1. O vacancy near the interface of SiO₂ on the polar faces of GaN, 1.1 Å into the amorphous SiO2 from interface 2, the N face, (000-1), of GaN against SiO2, total charge 0, reaction: Si-Si + a free H atom → Si• + H-Si, or a bridge of H: HSE06 (remark: one path at one site in one model; not checked against measurements) initial-state total energy relative to the neutral site and atomic H in vacuum 0.01 eV, E_TS relative to the isolated neutral site and a free H atom 0.68 eV, final-state energy vs. neutral site plus a gas-phase H atom -1.05 eV